Simulation summary

MgPdZn3 [P21/m] by r2SCAN → unscreened free-carrier plasma energy ħω_p 5.04 eV, lowest principal unscreened plasma frequency 4.15 eV, lowest plasmon excitation energy 11.94 eV, localised surface plasmon Q factor (−ε_1/ε_2) for 633 nm light 1.0, solar energy absorption of an opaque layer 27 %, visible light transmittance of a 10 nm film 25 %
americium oxybromide (AmOBr) [P4/nmm] by r2SCAN → unscreened free-carrier plasma energy ħω_p 0.52 eV, lowest principal unscreened plasma frequency 0.03 eV, lowest plasmon excitation energy 13.74 eV, solar energy absorption of an opaque layer 87 %, visible light transmittance of a 10 nm film 94 %, spectral width of the hyperbolic regime 0.00 eV
La3Pd2PtSn3 [P-62m] by r2SCAN → unscreened free-carrier plasma energy ħω_p 1.92 eV, lowest principal unscreened plasma frequency 1.42 eV, lowest plasmon excitation energy 13.03 eV, solar energy absorption of an opaque layer 47 %, visible light transmittance of a 10 nm film 22 %, spectral width of the hyperbolic regime 0.01 eV
Y3Mg [Immm] by r2SCAN → unscreened free-carrier plasma energy ħω_p 2.67 eV, lowest principal unscreened plasma frequency 2.34 eV, lowest plasmon excitation energy 11.73 eV, localised surface plasmon Q factor (−ε_1/ε_2) for 633 nm light 0.06, solar energy absorption of an opaque layer 43 %, visible light transmittance of a 10 nm film 24 %
Ni4RhAl5 [P4/mmm] by r2SCAN → unscreened free-carrier plasma energy ħω_p 5.86 eV, lowest principal unscreened plasma frequency 5.48 eV, lowest plasmon excitation energy 18.57 eV, localised surface plasmon Q factor (−ε_1/ε_2) for 633 nm light 0.20, solar energy absorption of an opaque layer 39 %, visible light transmittance of a 10 nm film 44 %
LaZrNi2P2 [P-3m1] by r2SCAN → unscreened free-carrier plasma energy ħω_p 3.42 eV, lowest principal unscreened plasma frequency 2.56 eV, lowest plasmon excitation energy 15.68 eV, solar energy absorption of an opaque layer 54 %, visible light transmittance of a 10 nm film 34 %, spectral width of the hyperbolic regime 0.00 eV
LaZrCu10 [Pmmm] by r2SCAN → unscreened free-carrier plasma energy ħω_p 4.25 eV, lowest principal unscreened plasma frequency 3.52 eV, lowest plasmon excitation energy 11.87 eV, localised surface plasmon Q factor (−ε_1/ε_2) for 633 nm light 0.39, solar energy absorption of an opaque layer 34 %, visible light transmittance of a 10 nm film 33 %
NbW5 [Cmmm] by r2SCAN → unscreened free-carrier plasma energy ħω_p 6.84 eV, localised surface plasmon Q factor (−ε_1/ε_2) for 633 nm light 0.04, solar energy absorption of an opaque layer 37 %, visible light transmittance of a 10 nm film 19 %, mean ε2 over 800–2500 nm (interband only, no Drude term) 28
ScRu2Si2 [I4/mmm] by r2SCAN → unscreened free-carrier plasma energy ħω_p 4.55 eV, lowest principal unscreened plasma frequency 4.22 eV, lowest plasmon excitation energy 18.24 eV, solar energy absorption of an opaque layer 48 %, visible light transmittance of a 10 nm film 29 %, spectral width of the hyperbolic regime 0.00 eV
La2Ru2Ga2B [C2/m] by r2SCAN → unscreened free-carrier plasma energy ħω_p 2.95 eV, lowest principal unscreened plasma frequency 2.38 eV, lowest plasmon excitation energy 13.42 eV, solar energy absorption of an opaque layer 49 %, visible light transmittance of a 10 nm film 27 %, spectral width of the hyperbolic regime 0.00 eV
SrSbAs [P21/m] by r²SCAN+rVV10 → unscreened free-carrier plasma energy ħω_p 2.90 eV, lowest principal unscreened plasma frequency 1.27 eV, lowest plasmon excitation energy 13.27 eV, localised surface plasmon Q factor (−ε_1/ε_2) for 633 nm light 0.48, solar energy absorption of an opaque layer 50 %, visible light transmittance of a 10 nm film 40 %
Rh8Pt3 [C2/m] by r2SCAN → unscreened free-carrier plasma energy ħω_p 7.99 eV, lowest principal unscreened plasma frequency 7.73 eV, lowest plasmon excitation energy 8.54 eV, localised surface plasmon Q factor (−ε_1/ε_2) for 633 nm light 1.2, solar energy absorption of an opaque layer 16 %, visible light transmittance of a 10 nm film 11 %
D023 MnPd3 [I4/mmm] by r2SCAN → unscreened free-carrier plasma energy ħω_p 3.94 eV, lowest principal unscreened plasma frequency 2.69 eV, lowest plasmon excitation energy 8.25 eV, localised surface plasmon Q factor (−ε_1/ε_2) for 633 nm light 0.27, solar energy absorption of an opaque layer 35 %, visible light transmittance of a 10 nm film 21 %
La2CuIn [Fm-3m] by r2SCAN → unscreened free-carrier plasma energy ħω_p 2.70 eV, lowest plasmon excitation energy 10.70 eV, localised surface plasmon Q factor (−ε_1/ε_2) for 633 nm light 0.00, solar energy absorption of an opaque layer 42 %, visible light transmittance of a 10 nm film 24 %, mean ε2 over 800–2500 nm (interband only, no Drude term) 41
ScIrPtSn [F-43m] by r2SCAN → unscreened free-carrier plasma energy ħω_p 5.21 eV, lowest plasmon excitation energy 13.46 eV, solar energy absorption of an opaque layer 44 %, visible light transmittance of a 10 nm film 38 %, mean ε2 over 800–2500 nm (interband only, no Drude term) 32
BaCu3Al2 [Cmcm] by r2SCAN → unscreened free-carrier plasma energy ħω_p 3.37 eV, lowest principal unscreened plasma frequency 2.88 eV, lowest plasmon excitation energy 11.02 eV, localised surface plasmon Q factor (−ε_1/ε_2) for 633 nm light 0.08, solar energy absorption of an opaque layer 41 %, visible light transmittance of a 10 nm film 27 %